Computed values

Crystal; Case; Method; Remark; Result
(0001)-oriented Ru with a (2×2) superstructure of hcp-bound O (one O per four surface Ru atoms); "reaction Ru(EtCp)2 → C14H17Ru* + H* (by C-H scission, on the surface's metal atoms; Ru(EtCp)2 = bis(ethylcyclopentadienyl)ruthenium) at a full inhibitor layer of butanethiol (bound by BuSH → C4H9S* + ½ H2; 5.7 per nm²), 1.76 nm² supercell"; rev-vdW-DF2//r²SCAN+rVV10; "not checked against measurements; from a constrained structure, not a true saddle"; "ΔETS (vs. separated reactants) 5.70 eV; activation energy Ea referenced to the adsorbed state 6.15 eV; TS energy on the inhibited surface relative to that on the uninhibited surface, each at its best site 6.51 eV"
bare W(110); "reaction MoF6 → MoF5* + F* at a full inhibitor layer of aniline (bound by aniline → C6H6N* + ½ H2; 2.7 per nm²), less one molecule per cell,, 1.48 nm² cell, gas at 10 Pa"; transition-state theory on rev-vdW-DF2//r²SCAN+rVV10; "not checked against measurements; an unconfirmed saddle; the product can fall back, so it assumes a further step that takes 1 s; with estimated vibrations"; "log10 of net reaction events per site per second at 250 °C, disregarding competing reactions 1.3; log10 of net reaction events per site per second at 400 °C, disregarding competing reactions 1.0; log10 of net reaction events per site per second at 550 °C, disregarding competing reactions 0.8"
amorphous Si3N4 with 4.3 NH2 and 4.3 NH per nm², carrying the product of N-H* + Ru(EtCp)(NC4H4) → N-Ru(EtCp)* + pyrrole; reaction Ru(EtCp)* + H2 → RuH* + EtCpH, supercell area 1.16 nm², p_gas = 10 Pa; transition-state theory on rev-vdW-DF2//r²SCAN+rVV10; "not checked against measurements; a lower path may exist; its edge-sharing tetrahedra may be unusually reactive; one patch of a glass that a learned potential made; the precursor's own reaction is doubtful; the product can fall back, so it assumes a further step that takes 1 s; the saddle covers only part of the step; the slab has a lower form; with estimated vibrations"; "log10 of net reaction events per site per second at 150 °C, disregarding competing reactions -19.3; log10 of net reaction events per site per second at 250 °C, disregarding competing reactions -17.8; log10 of net reaction events per site per second at 350 °C, disregarding competing reactions -16.2; log10 of net reaction events per site per second at 450 °C, disregarding competing reactions -13.0"
amorphous Al2O3 with 7.2 OH per nm²; "reaction O-H* + MoF6 → O-MoF5* + HF at a full inhibitor layer of bis(dimethylamino)dimethylsilane (bound by SiMe2(NMe2)2 + H* → SiC4H12N* + C2H7N; 1.8 per nm²), less one molecule per cell,, 1.11 nm² cell"; optB88-vdW//r²SCAN+rVV10; "not checked against measurements; one patch of a glass that a learned potential made; the slab has a lower form"; TS energy on the inhibited surface relative to that on the uninhibited surface, each at its best site -0.07 eV
amorphous RuO2 film on Ru(0001) bearing 3.8 OH/nm² (model of the native oxide on Ru); reaction Ru(chd)(CO)3 → Ru(chd)(CO)2* + CO* (Ru(chd)(CO)3 = tricarbonyl(1,3-cyclohexadiene)ruthenium), 1.57 nm² supercell; RPBE//r²SCAN+rVV10; "not checked against measurements; its electronic state is in doubt; one patch of a glass that a learned potential made"; reaction energy to the adsorbed products, relative to the separated reactants 1.30 eV
wurtzite CoO(0001) with 5.7 bridging OH per nm² (a model of native cobalt oxide); "MoO2Cl2 adsorbed on a full inhibitor layer of acetylacetone (enol) (bound by Hacac + OH* → C5H7O2* + H2O; 2.8 per nm²), less one molecule per cell,, supercell area 1.40 nm², p_gas = 10 Pa"; transition-state theory on HSE06-D3(BJ)//r²SCAN+rVV10; "not checked against measurements; with estimated vibrations"; log10 θ_mol,eq (fractional, non-reactive) at 400 °C 0.0
hexagonal La2O3(0001) surface with a hydroxyl density of 10.0 OH/nm²; "MoCl5 adsorbed on a full inhibitor layer of aniline (bound by aniline + OH* → C6H6N* + H2O; 3.3 per nm²), less one molecule per cell,, 1.20 nm² supercell"; r²SCAN+rVV10; "the adsorbed precursor is ionized, so this holds only at about one per cell; the slab has a lower form; the surface has many forms, and lower ones may exist"; "nearest-neighbour distance from the molecule's Cl to surface H 2.30 Å; Δz of the precursor's Mo from the undisturbed layer's top heavy atom, positive above it 0.0 Å; net QTAIM (Bader) charge of the adsorbed species -0.87 e"
Mo(110)-(2×1)-O (0.5 ML, threefold hollow sites); reaction MoCl5 → MoCl4* + Cl*, 1.12 nm² supercell; RPBE//r²SCAN+rVV10; not checked against measurements; reaction energy to the adsorbed products, relative to the separated reactants -1.57 eV
amorphous HfO2 with 6.7 OH per nm²; "HfCl4 adsorbed on a full inhibitor layer of benzoic acid (bound by PhCOOH + OH* → C7H5O2* + H2O; 5.0 per nm²), less one molecule per cell,, 1.19 nm² cell"; rev-vdW-DF2//r²SCAN+rVV10; "not checked against measurements; one patch of a glass that a learned potential made"; E_ads of the molecule (negative = bound) -0.41 eV
amorphous Ta2O5 with 4.7 OH per nm², carrying the product of O-H* + MoCp2H2 → O-MoH(C5H5)2* + H2; reaction MoH(C5H5)2* + H2 → MoH2(C5H5)2* + H* (with that H on an atom that held the fragment, and then MoC10H12 leaves to the gas), 1.27 nm² cell; HSE06-D3(BJ)//r²SCAN+rVV10; "not checked against measurements; a lower path may exist; one patch of a glass that a learned potential made; the precursor's own reaction is doubtful; the slab has a lower form"; "activation energy Ea referenced to the adsorbed state 1.09 eV; ΔETS (vs. separated reactants) 0.98 eV"
bare TiN(100); "reaction Ru(EtCp)(NC4H4) → Ru(EtCp)* + NC4H4* (Ru(EtCp)(NC4H4) = (ethylcyclopentadienyl)(pyrrolyl)ruthenium) at a full inhibitor layer of butanethiol (bound by BuSH → C4H9S* + ½ H2; 5.6 per nm²), 1.78 nm² cell"; r²SCAN+rVV10; "not checked against measurements; from a constrained structure, not a true saddle; the inhibitors move aside, over an unknown barrier; the reference layer relaxed to a lower form"; "ΔETS (vs. separated reactants) 6.56 eV; TS energy on the inhibited surface relative to that on the uninhibited surface, each at its best site 7.10 eV"
silicon (100)-(2×1) surface in which every dimer carries one NH2 group and one hydrogen atom (NH2 always on the same side of the row); reaction N-H* + MoCl5 → N-MoCl4* + HCl, supercell area 1.18 nm², p_gas = 10 Pa; transition-state theory on optB88-vdW//r²SCAN+rVV10; "r2SCAN+rVV10 missed its lab check on sticking probabilities; a higher saddle may lie on the way; includes a rearrangement of the surface; other bonds change too; the adsorbed by-product has given its proton to another atom; the adsorbed molecule has a nearly broken bond; the saddle covers only part of the step; the saddle may be that of another motion"; "log10 of net reaction events per site per second at 150 °C, disregarding competing reactions 4.1; log10 of net reaction events per site per second at 250 °C, disregarding competing reactions 4.1; log10 of net reaction events per site per second at 350 °C, disregarding competing reactions 4.1; log10 of net reaction events per site per second at 450 °C, disregarding competing reactions 4.1"
Si0.5Ge0.5(100) surface in which each Si–Ge dimer has OH on Si and H on Ge, with the OH alternating between the two sides of the row; reaction MoOCl4 → MoOCl3* + Cl* (opening one of the surface's Si-Ge bonds), 1.22 nm² supercell; HSE06-D3(BJ)//r²SCAN+rVV10; "r2SCAN+rVV10 missed its lab check on barriers; a lower path may exist; one random arrangement of the alloy; the saddle covers only part of the step; the saddle may be that of another motion"; ΔETS (vs. separated reactants) -0.94 eV
4H-SiC(0001), with one H on each top Si atom; reaction Si-H* + Hf(OtBu)4 → Si-OtBu* + HfH(OtBu)3 (Hf(OtBu)4 = tetrakis(tert-butoxo)hafnium), 1.56 nm² cell, gas at 10 Pa; transition-state theory on rev-vdW-DF2//r²SCAN+rVV10; "this method missed its lab check on sticking probabilities; a lower path may exist; on the hexagonally stacked one of this polytype's two terraces; with estimated vibrations"; "log10 of net reaction events per site per second at 150 °C, disregarding competing reactions -35.1; log10 of net reaction events per site per second at 250 °C, disregarding competing reactions -29.6; log10 of net reaction events per site per second at 350 °C, disregarding competing reactions -25.8; log10 of net reaction events per site per second at 450 °C, disregarding competing reactions -23.1"
pristine Cu(110); bis(ethylcyclopentadienyl)ruthenium adsorbed, 1.08 nm² supercell; transition-state theory on r²SCAN+rVV10; crowded by its periodic images; "Arrhenius activation energy for molecular desorption (250 °C) 1.26 eV; log10(A_des / s⁻¹) for molecular desorption at 250 °C 17.1; log10 of the molecular desorption rate constant in s⁻¹ at 150 °C 2.1; log10 of the molecular desorption rate constant in s⁻¹ at 250 °C 5.0; log10 of the molecular desorption rate constant in s⁻¹ at 350 °C 6.9; log10 of the molecular desorption rate constant in s⁻¹ at 450 °C 8.3"
a-SiO2 with an OH site density of 4.1 sites/nm²; "Co(CO)3(NO) adsorbed on a full inhibitor layer of (dimethylamino)trimethylsilane (bound by SiMe3(NMe2) + H* → SiC3H9* + C2H7N; 2.8 per nm²), less one molecule per cell,, supercell area 1.45 nm², p_gas = 10 Pa"; transition-state theory on rev-vdW-DF2//r²SCAN+rVV10; "not checked against measurements; one patch of a glass that a learned potential made; the slab has a lower form; with estimated vibrations"; log10 θ_mol,eq (fractional, non-reactive) at 250 °C -9.3
clean Mo(110) versus clean amorphous Al2O3; initial uptake of bis(ethylbenzene)molybdenum with no inhibitor, at 10 Pa precursor; transition-state theory on optB88-vdW//r²SCAN+rVV10 (no better than guessing on published processes); "r2SCAN+rVV10 missed its lab check on sticking probabilities; first steps on ideal surfaces, not a film's selectivity; one patch of a glass that a learned potential made; the limits are for a further step that takes 1 s or no time; this approach missed its lab check on selectivity; uptake on Mo(110) may be too high; uptake on bare Al2O3 is rough"; "lower limit of the decimal logarithm of the uptake rate on Mo(110) relative to that on bare Al2O3 at 250 °C 0.0; upper limit of log10 of the precursor uptake rate on Mo(110) divided by that on the bare Al2O3 surface at 250 °C 2.8"
hydroxylated monoclinic ZrO2(-111), with 4.5 bridging OH per nm², carrying the product of O-H* + RuCpEt(CO)2 → O-RuEt(CO)2* + CpH; reaction RuEt(CO)2* + H2 → RuH(CO)2* + C2H6, supercell area 1.33 nm², p_gas = 10 Pa; transition-state theory on HSE06-D3(BJ)//r²SCAN+rVV10; "not checked against measurements; the reference surface relaxed to a lower form"; "Ea for desorption of the gaseous product (Arrhenius, 250 °C) 0.30 eV; log10 of the rate coefficient for desorption of the gaseous product in s⁻¹ at 250 °C 11.3"
clean NiSi(010) (Pnma setting, b the shortest axis); (cyclopentadienyl)tris(dimethylamido)hafnium adsorbed, 1.13 nm² supercell; RPBE//r²SCAN+rVV10; "not checked against measurements; the slab has a lower form"; E_ads of the molecule (negative = bound) 0.88 eV
amorphous MoO3 with 4.1 OH per nm² (a model of molybdenum's native oxide); "reaction O-H* + Ru(tmm)(CO)3 → O-Ru(CO)3(tmm·H)* (Ru(tmm)(CO)3 = tricarbonyl(trimethylenemethane)ruthenium) at a full inhibitor layer of butylphosphonic acid (bound by BuPO3H2 + OH* → PC4H10O3* + H2O; 3.4 per nm²), less one molecule per cell,, 1.46 nm² cell"; HSE06-D3(BJ)//r²SCAN+rVV10; "not checked against measurements; one patch of a glass that a learned potential made; the reference layer relaxed to a lower form"; reaction energy to the adsorbed products, relative to the separated reactants 1.02 eV
rutile SnO2(110), hydroxylated (terminal OH: 4.7 nm⁻², bridging OH: 4.7 nm⁻²); "reaction O-[C3H9Si]* + Ru(EtCp)2 → O-Ru(EtCp)* + [C3H9Si]EtCp (Ru(EtCp)2 = bis(ethylcyclopentadienyl)ruthenium) at a full inhibitor layer of (dimethylamino)trimethylsilane (bound by SiMe3(NMe2) + H* → SiC3H9* + C2H7N; 2.3 per nm²), supercell area 1.29 nm², p_gas = 10 Pa"; transition-state theory on rev-vdW-DF2//r²SCAN+rVV10; "not checked against measurements; from a constrained structure, not a true saddle; sensitive to the slab's thickness; with estimated vibrations"; log10 k_fwd (k_fwd in s⁻¹, adsorbed reactant) at 250 °C -39.9
amorphous TiO2 with an OH density of 4.1 per nm², holding the product of O-H* + MoO2Br2 → O-MoO2Br* + HBr; reaction MoO2Br* + H2 → MoHO2* + HBr, supercell area 1.46 nm², p_gas = 10 Pa; transition-state theory on HSE06-D3(BJ)//r²SCAN+rVV10; "not checked against measurements; one patch of a glass that a learned potential made; the precursor's own reaction is doubtful"; "log10 of net reaction events per site per second at 150 °C, disregarding competing reactions -12.1; log10 of net reaction events per site per second at 250 °C, disregarding competing reactions -9.3; log10 of net reaction events per site per second at 350 °C, disregarding competing reactions -7.5; log10 of net reaction events per site per second at 450 °C, disregarding competing reactions -6.1"
amorphous Si2N2O with 1.7 NH2, 3.4 OH and 3.4 NH per nm²; reaction O-H* + Hf(MeCp)2Me(OMe) → O-Hf(MeCp)2Me* + MeOH (Hf(MeCp)2Me(OMe) = methoxo(methyl)bis(methylcyclopentadienyl)hafnium), 1.18 nm² cell; r²SCAN+rVV10; "one patch of a glass that a learned potential made; the slab has a lower form"; "H–O separation at the saddle point for the bond that forms 1.18 Å; Hf–O separation at the saddle point for the bond that forms 2.62 Å; dTS(O–H) of the bond cleaved in the reaction 1.22 Å; dTS(Hf–O) of the bond cleaved in the reaction 2.14 Å; lower bound on the imaginary frequency of the transition state 446 cm-1; zero-point energy correction to the transition-state energy relative to the separated reactants 0.00 eV"
bare Ir(111); "reaction HfCl4 → HfCl3* + Cl* at a full inhibitor layer of aniline (bound by aniline → aniline*; 1.3 per nm²), less one molecule per cell,, 1.59 nm² cell, gas at 10 Pa"; transition-state theory on optB88-vdW//r²SCAN+rVV10; "not checked against measurements; the product can fall back, so it assumes a further step that takes 1 s; with estimated vibrations"; "log10 of net reaction events per site per second at 150 °C, disregarding competing reactions -3.6; log10 of net reaction events per site per second at 250 °C, disregarding competing reactions -2.8; log10 of net reaction events per site per second at 350 °C, disregarding competing reactions -2.2"
GaN(0001), with OH on three in four of the top Ga atoms and H2O on the rest; reaction O-H* + MoF6 → O-MoF5* + HF, 1.05 nm² cell, gas at 10 Pa; transition-state theory on ωB97M-V//r²SCAN+rVV10; "r2SCAN+rVV10 missed its lab check on sticking probabilities; a higher saddle may lie on the way; includes a surface proton's move; the polar slab has an unscreened field; the slab has a lower form"; "log10 of net reaction events per site per second at 150 °C, disregarding competing reactions 4.2; log10 of net reaction events per site per second at 250 °C, disregarding competing reactions 4.2; log10 of net reaction events per site per second at 350 °C, disregarding competing reactions 4.2; log10 of net reaction events per site per second at 450 °C, disregarding competing reactions 4.1"
bare Si-Co-Si-terminated CoSi2(111) surface; reaction Mo(CO)6 → Mo(CO)5* + CO*, supercell area 1.10 nm², p_gas = 10 Pa; transition-state theory on r²SCAN+rVV10; "this method missed its lab check on sticking probabilities; a higher saddle may lie on the way; a lower, reacted state exists; includes a rearrangement of the surface; other bonds change too; the adsorbed molecule has a nearly broken bond; the product can fall back, so it assumes a further step that takes 1 s"; "log10 of net reaction events per site per second at 150 °C, disregarding competing reactions 4.2; log10 of net reaction events per site per second at 250 °C, disregarding competing reactions 1.7; log10 of net reaction events per site per second at 350 °C, disregarding competing reactions -1.2; log10 of net reaction events per site per second at 450 °C, disregarding competing reactions -3.2"
bare Pt(111); "reaction C4H7O* → C4H6O + H* at a full inhibitor layer of butanal (bound by butanal → C4H7O* + ½ H2; 5.4 per nm²), 1.67 nm² cell"; r²SCAN+rVV10; "this method missed its lab check on layers' densities and losses; other bonds change too; the reference surface relaxed to a lower form"; "ΔE_rxn to the separated products 2.21 eV; energy required to desorb the gaseous product 1.93 eV"